compound & symmetry & theory & remark & electronic DOS in a window of about ±0.2 eV centered on the Fermi energy [states/eV per atom] \\
\hline
RbTaF3 & Pm-3m & HSE06 & - & 0.939 \\
Al$_{7}$MgBa$_{2}$ & P$\bar{4}$m2, no. 115 & revTPSS & doubtful & 0.280 \\